Ni₂MgCuO₄ (I4/mcm, tetragonal) was studied in r2SCAN+U, where its E_compound − E_competing phases equals 35 meV/atom.
FeRuB₂O₆ (R3̄, rhombohedral) was studied in r2SCAN+U, where its E_compound − E_competing phases equals 45 meV/atom.